Computed values

formula & symmetry & system & functional & remark & result \\
\hline
intermetallic BaAg$_{2}$ & Cmmm, #65 & indium substituting for silver, 1/16 substitution & DFT-LDA & - & electronic density of states near the Fermi level (within about 0.4 eV) 0.475 states/eV per atom \\
BaTi4O6 & P4/mmm & neutral Ti vacancy (5-fold site), 33-atom cell & r2SCAN+D3(BJ)-ATM & - & electronic density of states near the Fermi level (within about 0.4 eV) 0.353 states/eV per atom \\
intermetallic TiCo$_{15}$Al$_{16}$ & Fm$\bar{3}$m, #225 & - & r2SCAN meta-GGA & doubtful & electronic density of states near the Fermi level (within about 0.4 eV) 0.392 states/eV per atom; near-E$_{F}$ spin polarization 43.62 %; max. atomic spin moment m$_{s}$ 0.820 μB \\
CuAu-I-type MnPd & - & magnesium substituting for manganese, 1/16 substitution & GGA-PBEsol & - & electronic density of states near the Fermi level (within about 0.4 eV) 0.503 states/eV per atom; near-E$_{F}$ spin polarization 0.85 %; net spin magnetization integrated over the cell 4.306 μB; max. atomic spin moment m$_{s}$ 3.752 μB \\
europium iron phosphide EuFe$_{2}$P$_{2}$ & I4/mmm, #139 & neutral iron-site vacancy, simulation box of 25 atoms & GGA-PBEsol & - & electronic density of states near the Fermi level (within about 0.4 eV) 1.443 states/eV per atom; near-E$_{F}$ spin polarization 60.59 %; net spin magnetization integrated over the cell 33.94 μB; max. atomic spin moment m$_{s}$ 6.647 μB \\
intermetallic TaMoFe$_{4}$ & F$\bar{4}$3m, #216 & tungsten substituting for molybdenum, 1/4 substitution & mBEEF & - & electronic density of states near the Fermi level (within about 0.4 eV) 0.956 states/eV per atom; near-E$_{F}$ spin polarization 5.44 %; net spin magnetization integrated over the cell 37.83 μB; max. atomic spin moment m$_{s}$ 2.427 μB \\
magnesium lanthanum iridium germanide MgLaIr$_{2}$Ge$_{2}$ & P$\bar{3}$m1, #164 & - & HSEsol & - & electronic density of states near the Fermi level (within about 0.4 eV) 0.357 states/eV per atom \\
Y2Ir3GaSi4 & P-4m2 & neutral Ga-on-Ir antisite (5-fold site), 30-atom cell & GGA-PBEsol & doubtful: the average over energy may be far from the value at the Fermi level itself, and can even change the other way & electronic density of states near the Fermi level (within about 0.4 eV) 0.406 states/eV per atom \\
intermetallic Fe$_{5}$CoPt$_{2}$ & I4/mmm, #139 & neutral platinum-on-cobalt antisite, simulation box of 32 atoms & SOGGA & - & electronic density of states near the Fermi level (within about 0.4 eV) 1.135 states/eV per atom; near-E$_{F}$ spin polarization -25.23 %; net spin magnetization integrated over the cell 60.13 μB; max. atomic spin moment m$_{s}$ 2.647 μB \\
intermetallic Ba$_{2}$Ag & P31m, #157 & neutral barium-site vacancy (4-fold site), simulation box of 27 atoms & HSEsol & - & electronic density of states near the Fermi level (within about 0.4 eV) 0.913 states/eV per atom \\
intermetallic Mg$_{6}$RhPt & C2/m, #12 & neutral magnesium-on-rhodium antisite, simulation box of 32 atoms & GGA-PBEsol & - & electronic density of states near the Fermi level (within about 0.4 eV) 0.355 states/eV per atom \\
calcium bismuth arsenide Ca$_{2}$BiAs & P4/mmm, #123 & tin substituting for bismuth, 1/8 substitution & HSE06 hybrid DFT & - & electronic density of states near the Fermi level (within about 0.4 eV) 0.327 states/eV per atom \\
intermetallic FeAl$_{2}$ & Fd$\bar{3}$m, #227 & neutral aluminum-site vacancy (12-fold site), simulation box of 24 atoms & r2SCAN meta-GGA & - & electronic density of states near the Fermi level (within about 0.4 eV) 0.672 states/eV per atom \\
intermetallic Mg$_{4}$Pd$_{3}$ & R$\bar{3}$, #148 & silver substituting for palladium, 1/12 substitution & r2SCAN meta-GGA & doubtful & electronic density of states near the Fermi level (within about 0.4 eV) 0.358 states/eV per atom \\
TaRhNiCu & I-4m2 & - & GGA-PBEsol & - & electronic density of states near the Fermi level (within about 0.4 eV) 0.454 states/eV per atom \\
strontium palladium tin arsenide Sr$_{2}$Pd$_{4}$Sn$_{3}$As & P$\bar{4}$m2, #115 & neutral tin-on-palladium antisite (site 2 of 3), simulation box of 30 atoms & HSE03 & - & electronic density of states near the Fermi level (within about 0.4 eV) 0.397 states/eV per atom \\
tantalum nickel arsenide TaNi$_{7}$As$_{2}$ & I4/mmm, #139 & neutral tantalum-on-nickel antisite (12-fold site), simulation box of 50 atoms & HSE06 hybrid DFT & - & electronic density of states near the Fermi level (within about 0.4 eV) 0.432 states/eV per atom \\
Nb3Pd & Pm-3n & neutral Nb vacancy, 32-atom cell & GGA-PBEsol & - & electronic density of states near the Fermi level (within about 0.4 eV) 1.046 states/eV per atom \\
iron oxide Fe$_{3}$O$_{4}$ & I4$_{1}$/amd, #141 & rhenium substituting for iron (6-fold site), 1/12 substitution & BLYP & doubtful & electronic density of states near the Fermi level (within about 0.4 eV) 0.749 states/eV per atom; near-E$_{F}$ spin polarization -64.68 %; net spin magnetization integrated over the cell 46.99 μB; max. atomic spin moment m$_{s}$ 3.889 μB \\
EuPt2Si2 & C2/m & - & r2SCAN meta-GGA & - & electronic density of states near the Fermi level (within about 0.4 eV) 1.140 states/eV per atom; max. atomic spin moment m$_{s}$ 6.760 μB \\
intermetallic Sc$_{3}$RuCoGa$_{4}$ & P3, #143 & - & r2SCAN+rVV10 & - & electronic density of states near the Fermi level (within about 0.4 eV) 0.515 states/eV per atom \\
intermetallic Hf$_{3}$ZrIn$_{3}$ & P6$_{3}$/m, #176 & neutral boron at an interstitial site, simulation box of 28 atoms & MS-PBEl & - & electronic density of states near the Fermi level (within about 0.4 eV) 0.684 states/eV per atom \\
intermetallic AgCu & R$\bar{3}$m, #166 & cadmium substituting for copper, 1/16 substitution & r2SCAN meta-GGA & - & electronic density of states near the Fermi level (within about 0.4 eV) 0.287 states/eV per atom \\
Ge$_{3}$Si$_{4}$C$_{3}$ & Cm, #8 & - & DFT-LDA & - & electronic density of states near the Fermi level (within about 0.4 eV) 0.138 states/eV per atom \\
La6AuGa & C2/m & Zn substituting for Au, 1 in 4 & HSE06 hybrid DFT & - & electronic density of states near the Fermi level (within about 0.4 eV) 0.776 states/eV per atom \\
barium silicide BaSi$_{6}$ & Cmcm, #63 & neutral silicon interstitial, simulation box of 28 atoms & GGA-PBEsol & doubtful: it relaxed to a cell whose proportions differ from the given one's by over 8% & electronic density of states near the Fermi level (within about 0.4 eV) 0.352 states/eV per atom \\
Ti4GaS8 & F-43m & - & SCAN+rVV10 & - & electronic density of states near the Fermi level (within about 0.4 eV) 0.636 states/eV per atom \\
intermetallic Ba$_{2}$AgIn$_{7}$ & P$\bar{4}$m2, #115 & - & r2SCAN+SOC & - & electronic density of states near the Fermi level (within about 0.4 eV) 0.360 states/eV per atom \\
indium aluminum arsenide In$_{5}$AlAs$_{6}$ & P$\bar{1}$, #2 & neutral indium-on-aluminum antisite, simulation box of 48 atoms & GGA-PBEsol & - & electronic density of states near the Fermi level (within about 0.4 eV) 0.482 states/eV per atom \\
intermetallic Ti$_{3}$Mn$_{8}$Al & P3m1, #156 & neutral manganese-site vacancy (site 1 of 4), simulation box of 36 atoms & optB88-vdW & - & electronic density of states near the Fermi level (within about 0.4 eV) 1.186 states/eV per atom; near-E$_{F}$ spin polarization 2.75 %; net spin magnetization integrated over the cell 4.373 μB; max. atomic spin moment m$_{s}$ 1.690 μB \\
intermetallic Co$_{7}$Ni$_{2}$Cu & P3m1, #156 & manganese substituting for cobalt (site 5 of 7), 14.3% Mn doping & GGA-PBEsol & - & electronic density of states near the Fermi level (within about 0.4 eV) 1.088 states/eV per atom; near-E$_{F}$ spin polarization -34.11 %; net spin magnetization integrated over the cell 10.04 μB; max. atomic spin moment m$_{s}$ 1.674 μB \\
intermetallic Ba$_{2}$Sr$_{3}$InGa$_{5}$ & P$\bar{6}$m2, #187 & zinc substituting for gallium (3-fold site), 1/20 substitution & HSE06 hybrid DFT & - & electronic density of states near the Fermi level (within about 0.4 eV) 0.472 states/eV per atom \\